DFT results

At the GGA-PBE level, LaPdFeGe2 (space group F222) shows a computed electronic band gap of 0.00 eV.